Formula; Case; Functional; Mean number of bonds to the surface [per molecule]; Mean bond length from the molecule's O to the surface's Al [Å]
clean aluminum (111) surface; ordered monolayer of the carboxylic acid C3H6O2 (R-COOH → RCOO* + ½ H2, R = ethyl), 3.63 molecules per nm², 1 per cell; rev-vdW-DF2; 2; 1.92